DFT results

According to PET-OMAD-S (machine-learned potential), NaTlSb2S4 [C2/m] has a bulk elastic modulus of 38 GPa.

According to PET-OMat-S (machine-learned potential), CaTiB4C4 [P4/m] has a bulk elastic modulus of 162 GPa.

According to MACE-MPA-0 (machine-learned potential), lead titanium tin oxide (Pb$_3$Ti$_2$SnO$_9$) [Cm, no. 8] has a bulk elastic modulus of 76 GPa.

According to MACE-MPA-0 (machine-learned potential), Li2TaNbS6 [R3] has a bulk elastic modulus of 34 GPa.

According to SevenNet-l3i5 (machine-learned potential), ordered Rb$_{0.5}$K$_{0.5}$MgF$_3$ [P4/mmm, no. 123] has a bulk elastic modulus of 65 GPa.

At the PET-MAD-S 1.6+D3(BJ) (machine-learned potential) level, NaCl-type magnesium telluride (started as P3121) shows a bulk elastic modulus of 47 GPa.

At the MACE-MPA-0 (machine-learned potential) level, CoCuIn$_3$ intermetallic [P3m1, no. 156] shows a bulk elastic modulus of 87 GPa.

According to PET-OMat-S (machine-learned potential), InCoTeSe [P3m1] has a bulk elastic modulus of 32 GPa.

According to SevenNet-l3i5 (machine-learned potential), Mn2NiGaN [P4/mmm] has a bulk elastic modulus of 109 GPa.

According to PET-OMAD-S (machine-learned potential), wurtzite aluminium nitride [P6$_3$mc, no. 186] (on the lattice of GaN) has a bulk elastic modulus of 140 GPa. Experiment gives unstrained AlN (wurtzite, P63mc) a bulk modulus of 211 GPa.

At the PET-OMat-S (machine-learned potential) level, ordered Mo$_{0.375}$W$_{0.625}$N [Cm, no. 8] shows a bulk elastic modulus of 332 GPa.

According to MACE-MPA-0 (machine-learned potential), MnFeCoNi intermetallic [Pmm2, no. 25] (remark: not the ground state) has a bulk elastic modulus of 129 GPa.

According to PET-OMat-S (machine-learned potential), lithium aluminum nickel oxide (Li$_3$Al$_2$NiO$_6$) [C2/m, no. 12] has a bulk elastic modulus of 133 GPa.

At the MACE-MPA-0 (machine-learned potential) level, LaYTaNbO$_8$ [P2, no. 3] shows a bulk elastic modulus of 131 GPa.

According to PET-OMat-S (machine-learned potential), chromium manganese boride (CrMnB$_8$) [C2/m, no. 12] has a bulk elastic modulus of 269 GPa.

According to PET-MAD-S 1.6+D3(BJ) (machine-learned potential), cubic perovskite barium titanium oxide has a bulk elastic modulus of 172 GPa. Experimentally, it has a bulk modulus of 200 GPa (cubic perovskite).

According to PET-MAD-S 1.6 (machine-learned potential), In$_4$NP$_2$As [R3m, no. 160] has a bulk elastic modulus of 71 GPa.

At the SevenNet-0 (machine-learned potential) level, titanium niobium chromium carbide (TiNbCr$_2$C$_2$) [P4mm, no. 99] shows a bulk elastic modulus of 267 GPa.

At the PBE level, ordered GeS$_{0.5}$Se$_{0.5}$ [R$\bar{3}$m, no. 166] shows a bulk elastic modulus of 61 GPa.

According to PBE, lithium beryllium arsenide (LiBeAs) [P4/nmm, no. 129] has a bulk elastic modulus of 55 GPa.

At the PBE level, beryllium (Be) [P6$_3$/mmc, no. 194] shows a bulk elastic modulus of 139 GPa. In experiments on Be (P63/mmc), the bulk modulus is 120.4 GPa (300 K).

According to MACE-MPA-0 (machine-learned potential), ordered CdSe$_{0.5}$Te$_{0.5}$ [R3m, no. 160] has a bulk elastic modulus of 36 GPa.

According to PET-OMat-S (machine-learned potential), lithium sodium copper telluride (LiNa$_2$CuTe$_2$) [P$\bar{6}$m2, no. 187] has a bulk elastic modulus of 26 GPa.

At the SevenNet-l3i5 (machine-learned potential) level, manganese ruthenium cobalt germanide (MnRu$_2$CoGe$_2$) [P3m1, no. 156] shows a bulk elastic modulus of 199 GPa.